Computed values

Calculations on PdLi<sub>2</sub>I<sub>6</sub> (P-31m) with r2SCAN+rVV10 yield a density of 5.03 g/cm^3 and a cohesive energy (E<sub>coh</sub>) of 2.50 eV atom⁻¹.